Calculated properties

1. aqueous-phase reaction La(OH)3(H2O)4 → La(OH)4(H2O)⁻ + 2 H2O + H⁺: LC-ωPBE-D3(BJ)/SMD//B3LYP-D4 with no outer waters and a literature proton hydration energy (remark: the same calculation in ωB97M-V/SMD missed its lab check; the method's mean absolute error on like measurements is 4.1 log units) −log Ka at 25 °C 11.2
2. interstitial oxygen just below the rhodium (111) surface, O in its lowest-energy position at 2.15–4.3 Å depth, 1.8 atoms nm⁻²: rev-vdW-DF2 (remark: this method missed its lab check on pure metals) absorption energy (O referenced to gas-phase H2O − H2, negative = exothermic) 3.50 eV, E − E(O on surface) 3.35 eV